Hf2TiS4Se2 (P-3m1) by LDA => bulk modulus 48 GPa
AgAuCuSn (P3m1) by PET-OMat-S (machine-learned potential) => bulk modulus 80 GPa
Fe7 Si1 (#139) by PET-OMat-S (machine-learned potential) => bulk modulus 156 GPa
Co8 Ni2 Pt1 (#12) by EAM (force field) => bulk modulus 181 GPa
CaNbSn (I4/mmm) by PBEsol => bulk modulus 68 GPa
Ti5 V7 (#164) by PBEsol => bulk modulus 151 GPa
Ag1 Ni1 Ti4 (#123) by PBEsol => bulk modulus 139 GPa
CsKAs2F8 (C2) by SevenNet-l3i5 (machine-learned potential) => bulk modulus 12 GPa
Bi3 In1 Te4 (#139) by SevenNet-l3i5 (machine-learned potential) => bulk modulus 41 GPa
Ag1 Co1 Hf4 (#123) by r2SCAN (remark: doubtful) => bulk modulus 124 GPa
Br6 Cs2 I3 Rb1 (#12) by PET-OMat-S (machine-learned potential) => bulk modulus 7 GPa
Au8 Pd1 (#139) by PET-MAD-S 1.6 (machine-learned potential) => bulk modulus 121 GPa